When the gas-phase protolysis Al(CH3O)2F + CH3OH → Al(CH3O)3 + HF is calculated with r2SCAN-D4//ωB97X-D3(BJ), the enthalpy change of the reaction at 298 K is 49.2 kJ mol⁻¹. We ran PBE0-D3(BJ)//ωB97X-D3(BJ) on the gas-phase protolysis Hf(OH)I3 + H2O → Hf(OH)2I2 + HI (remark: the same calculation in ωB97M-V missed its lab check on transition metals' reaction enthalpies) and found that its enthalpy change of the reaction at 298 K is 10.4 kJ mol⁻¹. We ran r2SCAN-D4//ωB97X-D3(BJ) on the gas-phase protonolysis Co(acac)2 + HI → Co(acac)I + Hacac (Hacac: acetylacetone (enol), acac: acetylacetonate) (remark: the same calculation in ωB97M-V missed its lab check on transition metals' reaction enthalpies) and found that its enthalpy change of the reaction at 298 K is 16.0 kJ mol⁻¹. We ran CCSD(T)//ωB97X-D3(BJ) on the vapor-phase conversion of Pt(CH3)2(CO)2 and OH into Pt(CH2)(CH3)(CO)2 and H2O by an abstraction mechanism (remark: the same calculation in ωB97M-V missed its lab check on transition metals' reaction enthalpies) and found that its enthalpy change of the reaction at 298 K is -87.8 kJ mol⁻¹. We ran ωB97M-V//ωB97X-D3(BJ) on the gas-phase reaction Al(CH3)F2 + Al(CH3)3 ⟶ 2 Al(CH3)2F (remark: not checked against measurements) and found that its enthalpy change of the reaction at 298 K is -13.8 kJ mol⁻¹, its ΔG of reaction at 100 °C and 1 bar is -20.7 kJ mol⁻¹, its ΔG of reaction at 200 °C and 1 bar is -22.5 kJ mol⁻¹, its ΔG of reaction at 300 °C and 1 bar is -24.3 kJ mol⁻¹ and its ΔG of reaction at 400 °C and 1 bar is -26.1 kJ mol⁻¹. When the gas-phase ligand exchange CoCl2 + AlI3 → CoClI + AlClI2 is calculated with r2SCAN-D4//ωB97X-D3(BJ) (remark: not checked against measurements), the enthalpy change of the reaction at 298 K is -28.2 kJ mol⁻¹. We ran ωB97M-V//ωB97X-D3(BJ) on the gas-phase ligand exchange TaH2(CH3)Cl2 + BH3 → TaH3Cl2 + BH2CH3 (remark: not checked against measurements) and found that its enthalpy change of the reaction at 298 K is -20.2 kJ mol⁻¹, its ΔG of reaction at 100 °C and 1 bar is -28.9 kJ mol⁻¹, its ΔG of reaction at 200 °C and 1 bar is -31.7 kJ mol⁻¹, its ΔG of reaction at 300 °C and 1 bar is -34.5 kJ mol⁻¹ and its ΔG of reaction at 400 °C and 1 bar is -37.4 kJ mol⁻¹. We ran CCSD(T)//ωB97X-D3(BJ) on the gas-phase protolysis TaBr5 + CH3SH → Ta(CH3S)Br4 + HBr (remark: the same calculation in ωB97M-V missed its lab check on transition metals' reaction enthalpies) and found that its enthalpy change of the reaction at 298 K is 11.8 kJ mol⁻¹. When the metathesis reaction CrO2Cl2 + SiH2Cl2 → CrH(O)2Cl + SiHCl3 in the gas phase is calculated with PBE0-D3(BJ)//ωB97X-D3(BJ) (remark: not checked against measurements; a species has a lower, rearranged form), the enthalpy change of the reaction at 298 K is -3.0 kJ mol⁻¹. When the gas-phase oxidative addition Ir(EtCp)(CO) + SiH4 → IrH(EtCp)(SiH3)(CO) is calculated with PW6B95-D3(BJ)//ωB97X-D3(BJ) (remark: the same calculation in ωB97M-V missed its lab check on transition metals' reaction enthalpies; strong spin-orbit coupling is left out), the enthalpy change of the reaction at 298 K is -286.8 kJ mol⁻¹. We ran PBE0-D3(BJ)//ωB97X-D3(BJ) on the gas-phase ligand exchange MoH2(EtCp)2 + Zn(C2H5)2 → MoH(C2H5)(EtCp)2 + ZnH(C2H5) (remark: not checked against measurements) and found that its enthalpy change of the reaction at 298 K is 51.1 kJ mol⁻¹. When the gas-phase oxidative addition of H2S to Rh(Me-amd)(CO) to give RhH(Me-amd)(SH)(CO) (Me-amd: N,N'-dimethylacetamidinate) is calculated with PW6B95-D3(BJ)//ωB97X-D3(BJ) (remark: the same calculation in ωB97M-V missed its lab check on transition metals' reaction enthalpies), the enthalpy change of the reaction at 298 K is -116.2 kJ mol⁻¹. We ran PBE0-D3(BJ)//ωB97X-D3(BJ) on the gas-phase protolysis SiCl(CH3)3 + CH3SH → SiCl(CH3)2(SCH3) + CH4 and found that its enthalpy change of the reaction at 298 K is -62.8 kJ mol⁻¹. When the ligand-exchange reaction (cod)Ru(CH2CHCH2)2 + BH3 → (cod)RuH(CH2CHCH2) + BH2CH2CHCH2 in the gas phase (cod: 1,5-cyclooctadiene) is calculated with PW6B95-D3(BJ)//ωB97X-D3(BJ) (remark: not checked against measurements), the enthalpy change of the reaction at 298 K is 49.7 kJ mol⁻¹. We ran PW6B95-D3(BJ)//ωB97X-D3(BJ) on the metathesis reaction ReCl5 + SiH(CH3)3 → ReHCl4 + SiCl(CH3)3 in the gas phase (remark: not checked against measurements; strong spin-orbit coupling is left out) and found that its enthalpy change of the reaction at 298 K is -48.4 kJ mol⁻¹. When the formation of PtH(CH2CHCH2)2(SiCl3) from Pt(CH2CHCH2)2 and SiHCl3 by gas-phase oxidative addition is calculated with PBE0-D3(BJ)//ωB97X-D3(BJ) (remark: the same calculation in ωB97M-V missed its lab check on transition metals' reaction enthalpies), the enthalpy change of the reaction at 298 K is -50.3 kJ mol⁻¹. When the reaction of SiF4 with HN(CH3)2 to form SiF3N(CH3)2 and HF in the gas phase is calculated with PW6B95-D3(BJ)//ωB97X-D3(BJ), the enthalpy change of the reaction at 298 K is 63.8 kJ mol⁻¹. When the vapor-phase conversion of Al(CH3)2Cl to Al(CH3CH(CH3)O)(CH3)Cl by protonolysis with CH3CH(CH3)OH (byproduct CH4) is calculated with PBE0-D3(BJ)//ωB97X-D3(BJ), the enthalpy change of the reaction at 298 K is -134.6 kJ mol⁻¹. We ran r2SCAN-D4//ωB97X-D3(BJ) on the gas-phase protolysis NbH2Cl3 + H2 → NbH3Cl2 + HCl (remark: the same calculation in ωB97M-V missed its lab check on transition metals' reaction enthalpies) and found that its enthalpy change of the reaction at 298 K is 131.4 kJ mol⁻¹. When the addition reaction CrO2Cl2 + NH3 → Cr(NH2O)(OH)Cl2 in the gas phase is calculated with PW6B95-D3(BJ)//ωB97X-D3(BJ) (remark: not checked against measurements), the enthalpy change of the reaction at 298 K is -87.6 kJ mol⁻¹. When the formation of Ir(C2H5)ClI(CO)3 from IrCl(CO)3 and CH3CH2I by gas-phase oxidative addition is calculated with PW6B95-D3(BJ)//ωB97X-D3(BJ) (remark: the same calculation in ωB97M-V missed its lab check on transition metals' reaction enthalpies), the enthalpy change of the reaction at 298 K is -39.8 kJ mol⁻¹. When the gas-phase oxidative addition RhCl3 + HF → RhHCl3F is calculated with PW6B95-D3(BJ)//ωB97X-D3(BJ) (remark: the same calculation in ωB97M-V missed its lab check on transition metals' reaction enthalpies; a ground state's spin is unsure; a species has a lower, rearranged form), the enthalpy change of the reaction at 298 K is 132.1 kJ mol⁻¹. We ran PW6B95-D3(BJ)//ωB97X-D3(BJ) on the gas-phase reaction of Ti(CH3CH(CH3)O)4 with HCl to form Ti(CH3CH(CH3)O)3Cl and CH3CH(CH3)OH (remark: the same calculation in ωB97M-V missed its lab check on transition metals' reaction enthalpies) and found that its enthalpy change of the reaction at 298 K is -27.2 kJ mol⁻¹. When the vapor-phase conversion of TiCl4 and GeH3 into TiCl3 and GeH3Cl by an abstraction mechanism is calculated with ωB97M-V//ωB97X-D3(BJ) (remark: this method missed its lab check on transition metals' reaction enthalpies), the enthalpy change of the reaction at 298 K is -62.2 kJ mol⁻¹, the ΔG of reaction at 100 °C and 1 bar is -68.5 kJ mol⁻¹, the ΔG of reaction at 200 °C and 1 bar is -69.8 kJ mol⁻¹, the ΔG of reaction at 300 °C and 1 bar is -71.1 kJ mol⁻¹ and the ΔG of reaction at 400 °C and 1 bar is -72.2 kJ mol⁻¹.